Calculated properties

| formula | symmetry | theory | energy offset between the first and second valence bands [eV] |
|---|---|---|---|
| monoclinic F₆Ge₂Zn | C2/c, monoclinic | r²SCAN+rVV10 | 0.36 |